{"compound": "Ru", "space_group": "P63/mmc", "system": "periodically ordered alloy containing 1 Mg_Ru per 16 Ru lattice sites, electrically neutral P-6m2 cell of Ru15Mg, tensile test along [0001], fully relaxed apart from the imposed strain", "method": "r2SCAN meta-GGA", "remark": "run without spin, though a magnetic state lies lower at the highest stress", "true stress at 15% tensile strain [GPa]": 30.9, "true stress at 17.5% tensile strain [GPa]": 30.3, "true stress at 20% tensile strain [GPa]": 29.0}
{"compound": "SnO2", "space_group": "P42/mnm", "system": "rutile-type, [110] uniaxial tension, all other stress components relaxed", "method": "r2SCAN meta-GGA", "remark": "past the first instability in r2SCAN", "true stress at 10% tensile strain [GPa]": 23.9, "true stress at 12.5% tensile strain [GPa]": 25.9, "true stress at 15% tensile strain [GPa]": 26.6, "true stress at 17.5% tensile strain [GPa]": 26.1, "true stress at 20% tensile strain [GPa]": 25.1}
{"compound": "RuSi", "space_group": "Pm-3m", "system": "stretched along [111] with all other stress components relaxed to a constant 2 GPa hydrostatic tension, stress and strain in excess of their hydrostatic values", "method": "RPBE", "remark": "past the first instability in r2SCAN", "true stress at 22.5% tensile strain [GPa]": 17.2, "true stress at 25% tensile strain [GPa]": 17.4, "true stress at 27.5% tensile strain [GPa]": 17.5, "true stress at 30% tensile strain [GPa]": 17.5, "true stress at 32.5% tensile strain [GPa]": 17.5, "true stress at 35% tensile strain [GPa]": 17.5}
{"compound": "CoSi", "space_group": "P213", "system": "B20 structure, in tension along [111], other stresses relaxed", "method": "r2SCAN meta-GGA", "true stress at 15% tensile strain [GPa]": 29.9, "true stress at 17.5% tensile strain [GPa]": 31.7, "true stress at 20% tensile strain [GPa]": 32.7, "true stress at 22.5% tensile strain [GPa]": 33.3, "true stress at 25% tensile strain [GPa]": 33.4, "true stress at 27.5% tensile strain [GPa]": 33.1}
{"compound": "Cu", "space_group": "Fm-3m", "system": "tensile loading in the [211] direction, uniaxial stress state", "method": "GGA-PBEsol", "remark": "past the first instability in r2SCAN", "true stress at 25% tensile strain [GPa]": 14.6}
{"compound": "PtAl2", "space_group": "Fm-3m", "system": "C1 (fluorite) structure, pulled along [111] with a hydrostatic tensile preload held at 2 GPa, other stresses relaxed, stress and strain net of the preload", "method": "GGA-PBEsol", "remark": "past the first instability in r2SCAN", "true stress at 32.5% tensile strain [GPa]": 15.5, "true stress at 35% tensile strain [GPa]": 15.1}
{"compound": "NbN", "space_group": "Fm-3m", "system": "pulled along [100] under a steady isostatic pressure of 4 GPa, otherwise free to deform, stress and strain zeroed after pressurization", "method": "RPBE", "remark": "in r2SCAN the structure is unstable, or nearly so, even before it's strained", "true stress at 1% tensile strain [GPa]": 5.80, "true stress at 2.5% tensile strain [GPa]": 12.7, "true stress at 5% tensile strain [GPa]": 20.8, "true stress at 7.5% tensile strain [GPa]": 25.1, "true stress at 10% tensile strain [GPa]": 27.6, "true stress at 12.5% tensile strain [GPa]": 28.2}
{"compound": "MgF2", "space_group": "P42/mnm", "system": "rutile-type, [110] uniaxial tension, all other stress components relaxed", "method": "r2SCAN meta-GGA", "remark": "past the first instability in r2SCAN", "true stress at 10% tensile strain [GPa]": 13.8, "true stress at 12.5% tensile strain [GPa]": 15.0, "true stress at 15% tensile strain [GPa]": 15.4, "true stress at 17.5% tensile strain [GPa]": 14.9}